## a-SiO2 with a surface OH coverage of 4.1 per nm², reaction O-H* + Hf(MeCp)2Me(OMe) → O-Hf(MeCp)2(OMe)* + CH4 (Hf(MeCp)2Me(OMe) = methoxo(methyl)bis(methylcyclopentadienyl)hafnium) at a full inhibitor layer of (dimethylamino)trimethylsilane (bound by SiMe3(NMe2) + H* → SiC3H9* + C2H7N; 2.8 per nm²), lateral cell area: 1.45 nm²
rev-vdW-DF2//r2SCAN+rVV10 results
remark: not checked against measurements; a structure isn't fully relaxed; from a constrained structure, not a true saddle; one patch of a glass that a learned potential made; the slab has a lower form
energy of the transition state with respect to the separated reactants: 3.06 eV
activation barrier from the adsorbed state: 3.69 eV
change in transition-state energy on inhibition, inhibited minus uninhibited, most favourable site on each surface: 3.78 eV

## bare Ru(0001), reaction HfCp(NMe2)3 → C11H22HfN3* + H* (by C-H scission; HfCp(NMe2)3 = (cyclopentadienyl)tris(dimethylamido)hafnium) at a full inhibitor layer of benzenethiol (bound by PhSH → C6H5* + S* + ½ H2; 1.9 per nm²), 1.57 nm² cell
optB88-vdW//r2SCAN+rVV10 results
remark: not checked against measurements; the inhibitors move aside, over an unknown barrier
energy of the transition state with respect to the separated reactants: 0.61 eV
activation barrier from the adsorbed state: 1.68 eV
change in transition-state energy on inhibition, inhibited minus uninhibited, most favourable site on each surface: 2.78 eV